When F_N–Sc_Ga in wurtzite gallium(III) nitride (charge state +2, Cs symmetry) is calculated with r2SCAN meta-GGA, the F-Sc bond distance at the defect site is 2.089 Å and the total spin magnetic moment is 0 μB.